CaRuIrGa2 (No. 129)
functional: r2SCAN
magnetic moment per atom: 0.20 μ_B/atom

NaLiYb2F8 (Cmcm)
functional: r2SCAN
magnetic moment per atom: 0.17 μ_B/atom

SrCaMnSe3 (No. 62)
functional: r2SCAN+rVV10
magnetic moment per atom: 0.00 μ_B/atom

Ni3Rh8 (C2/m)
functional: r2SCAN
magnetic moment per atom: 0.00 μ_B/atom